1. Ru(C2H8N2)3³⁺ (aq), octahedral, doublet, ligand bound by 6 amine N; ligand, in any protonation state: ethylenediamine: ωB97M-V/SMD//B3LYP-D4 with no outer waters lowest Wiberg bond order from Ru to the ligand's amine N 0.40, highest Wiberg bond order from Ru to the ligand's amine N 0.41